First-principles data

crystal  space group  case  functional  remark  result
cleavage of the Si–N bond in the silicon nitride model cluster SiF3-N(SiH3)2 by aqueous OH⁻ in the presence of N(CH3)4⁺  -  3 further explicit waters, etchant at 1 mol/L, its parts already together, associative path  r²SCAN-D4/SMD//B3LYP-D4  this method missed its lab check; ωB97M-V's Si-N barriers are far below those from measured etch rates  free energy of activation ΔG_act (25 °C, max. rise from reactants or any prior minimum) 70.6 kJ/mol; log₁₀(k_TST/s⁻¹) per bond (25 °C, [preassociated etchant] = 1 M) 0.4
cubic Al3Sc  Pm-3m  W_Al defect  r²SCAN + defect scattering theory  not checked against measurements  dilute-limit defect resistivity per at.% 26.3 μΩ cm per at.%
β-Si3N4(0001) with 6.0 NH2 and 6.0 NH per nm²  -  band of the antisymmetric Si-N stretch of NH bonded to two Si (one mode per cell) at the reacting site after the step N-H* + SiMe3Cl → N-SiMe3* + HCl, 1.5 nm² cell  rev-vdW-DF2  the product may have lower forms  bond length averaged over the stretching bonds 1.731 angstrom
amorphous In-Ga-Zn-O (In:Ga:Zn = 1:3:6)  -  O atom (bonded to 2 Ga and 1 Zn; 3.20 Å from the defect) at interstitial H (charge -1; as H on metal; nearest metals Ga at 1.6 Å, In at 2.4 Å, Zn at 2.9 Å, Ga at 2.9 Å and Ga at 3.0 Å)  HSE06 on r²SCAN geometries  such values missed their lab check; a learned potential made the glass; usually not the lowest form at this charge  ¹⁷O quadrupolar coupling constant C_Q 5.11 MHz
clean Pt(111) surface  -  reaction Mo(NMe2)4 → Mo(NMe2)3* + NMe2* (Mo(NMe2)4 = tetrakis(dimethylamido)molybdenum), 1.07 nm² cell  optB88-vdW//r²SCAN+rVV10  r2SCAN+rVV10 missed its lab check on barriers; a higher saddle may lie on the way; crowded by its periodic images; its electronic state is in doubt; other bonds change too  surface reaction barrier starting from the adsorbed state 0.59 eV; apparent activation energy relative to the separated reactants -3.08 eV
HCO(ads) → CH(ads) + O(ads) on CoAl(110) with mixed Al/Co termination  -  -  RPBE//rev-vdW-DF2  -  energy barrier for the surface reaction from the adsorbed initial state 0.54 eV
MgCp2 adsorbed on bare bixbyite In2O3(111)  -  coverage 0.56 per nm², intact  r²SCAN+rVV10  partly dissociated, with a bond stretched by over 18%  shortest bond from adsorbate C to surface In 2.54 angstrom; shortest bond from adsorbate Mg to surface O 1.93 angstrom; largest change in magnesium-carbon bond length on adsorption 1.596 angstrom; largest Δd(C-C) on adsorption -0.028 angstrom
clean monoclinic HfO2(-111) surface  -  one impact of a neutral 15 eV Ar atom, incident along the normal, aimed at a point 0.1 Å from the highest atom, which is O, on a line that passes 0.10 Å from O at the top and 1.82 Å from Hf 0.9 Å below the top, slab at 0 K  PBEsol on r²SCAN geometries  not checked against measurements; one trajectory, not a mean  energy of the relaxed post-impact slab and all outgoing species at rest, relative to the initial slab plus the isolated projectile 1.74 eV
SiH2I2* dissociation to SiHI2* + H* over Si-precovered, Si-terminated tetragonal MoSi2(112) (16.9 adatoms/nm²)  -  1.24 nm² cell  r²SCAN+rVV10//rev-vdW-DF2  not checked against measurements; the surface itself rearranges; the layer rearranges into a lower form than its reference; the layer has a lower arrangement that the search missed  ΔEr (each adsorbed species calculated separately) -1.61 eV
clean Rh(111) surface  -  C atom (in C8H24N4Ta; bonded to 3 H and N; one of 8 alike) of reacted Ta(NMe2)5 (split into C8H24N4Ta (on Rh) and C2H6N (on Rh)), coverage 1.01 per nm²  r²SCAN ΔSCF on r²SCAN+rVV10 geometries  not checked against measurements; other products may be lower; the hole is probably overscreened in this small cell; a charge-transfer final state, so the main line may lie higher  shift in carbon 1s binding energy from that of carbon bonded to 3 H and N in gaseous pentakis(dimethylamino)tantalum, after addition of the adsorbate-free surface's work function 0.34 eV; final-state (screening) part of the C 1s shift (relative to C bonded to 3 H and N in gaseous Ta(NMe2)5, after adding the adsorbate-free surface's work function) -1.42 eV
reaction Al(N(CH3)2)(CH3)* → Al(CH3)* + N(CH3)2* on Mo(321)  -  -  optB88-vdW//rev-vdW-DF2  this method puts whole depositions too far uphill  ΔEr (each adsorbed species calculated separately) -0.67 eV
diamond (C)  -  Cu_C defect, charge +1, spin 1, about C3v symmetry, nucleus: C with 3 C at 1.50 Å and 1 Cu at 1.82 Å, 1.82 Å from the atom with the most spin  r²SCAN on HSE06 geometries  in a test radical the isotropic part was over 25% off the all-electron value  isotropic ¹³C hyperfine coupling constant -2.03 MHz; b(¹³C) (where A∥ = a + 2b) -1.27 MHz
Al atom occupying an Ti site in amorphous Ti35Al15N50  -  mean over sites  DFT (r2SCAN)  not checked against measurements; a learned potential made the glass; some hops end in hardly any well; sites were chosen for an easy hop of the host's atom  Em into a neighbouring V_Ti 0.46 eV; Ea(vacancy hop) − Ea(Ti self-hop), from barrier difference minus vacancy binding -0.25 eV
H interstitial near the amorphous HfO2/amorphous Al2O3 interface  -  1.9 Å into the amorphous Al2O3 from interface 2, bonded to 1 O at charge +1, bonded to 2 Hf at charge -1  HISS  one site in one model; the H stays a proton, with its electrons on the stack's own atoms; its depth differs with its charge; the same calculation in HSE06 missed its lab check  effective correlation energy U for defect charge q = 0 -2.24 eV
As3≡Ga• dangling bond near the HfO2/GaAs(110) interface  -  1.0 Å into the GaAs from interface 1, the upper (110) face of GaAs against HfO2, total charge 0, reaction: Ga• + H2 → Ga-H + H  HISS  one path at one site in one model; the H2 is bound to the site; the released atom ends up bonded, not free; an end point may not be fully relaxed; not checked against measurements  energy of the reaction-path starting point relative to the neutral dangling bond and H2 at infinite separation 0.41 eV; transition-state energy, ETS, with the bare neutral dangling bond and H2 in the gas phase as the energy zero 1.19 eV; reaction energy at infinite separation of reactants and products 1.33 eV
peracetic acid oxidation of the Ge–Ge bond of the Ge model cluster Ge(GeH3)F2–GeH3 in water  -  3 further explicit waters, etchant at 1 mol/L, multistep oxidation  ωB97M-V/SMD//B3LYP-D4  this method missed its lab check; ωB97M-V's barriers for Ge and SiGe are far above those from measured etch rates  gas-phase electronic contribution to the activation free energy at 25 °C 61.0 kJ/mol; implicit solvation contribution to the free energy barrier at 25 °C -5.4 kJ/mol; ΔZPE‡ at 25 °C 2.1 kJ/mol; finite-temperature enthalpy correction to the Gibbs free energy barrier (without ZPVE) at 25 °C -0.1 kJ/mol; activation entropy term −TΔS‡ at 25 °C 54.9 kJ/mol
gaseous RuCl3(NH2)⁻  -  quartet, anion of: amidotrichlororuthenium  B2GP-PLYP-D3(BJ)//ωB97X-D3(BJ)  a ground state's spin is unsure  ΔE_elec (doublet − quartet) 0.10 eV
heavily tin-doped InP (F-43m, 1.2×10²¹ dopant atoms/cm³ on 6.25% of the indium sites)  -  periodic array of neutral dopants, at the undoped r2SCAN+rVV10 lattice, no spin-orbit coupling  TASK on r²SCAN geometries  not checked against measurements; its carriers are neither clearly free nor bound  spin magnetic moment per dopant atom 0.76 μB; magnetic moment of the tin atom 0.12 μB; magnetic moment μNN on the neighbors of Sn 0.27 μB
P42/mnm phase of SnO2 in which molybdenum substitutes for 2.08% of the tin atoms (5.7×10²⁰ dopants per cm³)  -  periodic array of neutral dopants, at the undoped r2SCAN lattice, no spin-orbit coupling  DFT (r2SCAN)  not checked against measurements; dopant states pin the Fermi level, so the carrier count is an estimate  Mo character at the bottom of the conduction band 0.5 %; CB edge exchange splitting (minority spin minus majority spin) 0.005 eV
the gas-phase dissociation HfCl2I → HfCl2 + I  -  -  CCSD(T)//ωB97X-D3(BJ)  not checked against measurements; includes a large, rough spin-orbit shift; spin-contaminated  dissociation energy at 0 K 3.56 eV
dissociative ionization of gaseous MoI2 into MoI + I⁺ + 2 e⁻ by electron impact  -  -  ωB97M-V//ωB97X-D3(BJ)  not checked against measurements; includes a large, rough spin-orbit shift  Eth (thermochemical, 0 K) 12.78 eV
aqueous oxidation of the Si-H bond of Si(OSiH3)(SiH3)2-H (a cluster model of silicon's native oxide) by H2O2  -  3 further explicit waters, etchant at 1 mol/L, multistep oxidation  LC-ωPBE-D3(BJ)/SMD//B3LYP-D4  this method missed its lab check; in ωB97M-V/SMD it lies below a neighboring minimum, so is no barrier from that side  ΔG_TS1 vs. isolated reactants (Si–O bond making plus 2 H transfers, T = 25 °C) 73.0 kJ/mol
H-adsorbed RhSi(011) (MnP-type, Si-terminated, axes b < a < c)  -  1.58 nm² cell  rev-vdW-DF2  not checked against measurements  average formation energy per adsorbed species at 0.6 per square nanometre, relative to H2 in the gas phase -0.29 eV; average formation energy per adsorbed species at 7.6 per square nanometre, relative to H2 in the gas phase -0.31 eV; average formation energy per adsorbed species at 10.1 per square nanometre, relative to H2 in the gas phase -0.32 eV; average formation energy per adsorbed species at 12.6 per square nanometre, relative to H2 in the gas phase -0.23 eV; average formation energy per adsorbed species at 15.2 per square nanometre, relative to H2 in the gas phase -0.17 eV; average formation energy per adsorbed species at 17.7 per square nanometre, relative to H2 in the gas phase -0.14 eV
bare Cu(111)  -  C6H6 adsorbed, 0.88 nm² cell  transition-state theory on rev-vdW-DF2//r²SCAN+rVV10  this method missed its lab check on desorption  kB T² d ln k_des/dT for molecular desorption at 250 °C 0.44 eV; log10(k_des/s⁻¹) for molecular desorption at 150 °C 9.6; log10(k_des/s⁻¹) for molecular desorption at 250 °C 10.6; log10(k_des/s⁻¹) for molecular desorption at 350 °C 11.3; log10(k_des/s⁻¹) for molecular desorption at 450 °C 11.7